Simulation summary

Calculations on SnTiS$_4$ (P$\bar{3}$m1, #164) (+1.6% biaxial strain parallel to (0001)) with GW (G0W0 from PBE) yield a theoretical direct band gap of 1.454 eV. With PET-OMAD-S (machine-learned potential), we obtain for PtRu$_3$ (Pm$\bar{3}$m, #221) a bulk elastic modulus of 309 GPa. Calculations on CrB4 (Immm) with PET-OMat-S (machine-learned potential) yield a heat of formation of -0.28 eV atom⁻¹. Calculations on CSi$_3$O$_8$ (P3m1, #156) with HSE06@PBE yield a theoretical electronic band gap of 7.04 eV. Calculations on Zn$_2$Mg$_5$O$_7$ (C2/m, #12) (+4.5% axial strain in the [010] direction) with r2SCAN yield a theoretical electronic band gap of 3.76 eV. Calculations on ZnMg$_2$CdS$_3$Se (Cm, #8) (+2.4% biaxial strain parallel to (001)) with SevenNet-0+D3(BJ) (machine-learned potential) yield a strain-induced change in total energy of 4.149 meV per atom and an average in-plane stress (tensile positive) of 1.179 GPa. Calculations on Pt$_8$Ge$_3$Si$_5$ (Pm, #6) with LDA yield a heat of formation of -0.64 eV atom⁻¹. Calculations on α-Ta$_2$C (-1% biaxial strain parallel to (0001)) with PBE yield a density of states N(E) averaged over approximately E$_F$ ± 0.2 eV of 0.230 states/eV per atom, a Fermi-surface average of v$_F$ of 4.412 10⁵ m/s, a strain-induced change in total energy of 5.116 meV per atom and an average in-plane stress (tensile positive) of -5.751 GPa. Calculations on CsCl-type AlPd with LDA yield a mean atomic volume of 13.7 Å³/atom. With PBEsol, we obtain for PFeO$_3$ (P4mm, #99) (under an applied pressure of 5 GPa) (remark: doubtful) a density of states N(E) averaged over approximately E$_F$ ± 0.2 eV of 0.527 states/eV per atom. With PBE, we obtain for CsPbF3 (I4/mcm) a ΔE (vs. Pm$\bar{3}$m phase) of -4.41 meV per atom. With PBEsol, we obtain for BiIn$_2$Ag$_2$ (Cm, #8) a density of states N(E) averaged over approximately E$_F$ ± 0.2 eV of 0.377 states/eV per atom.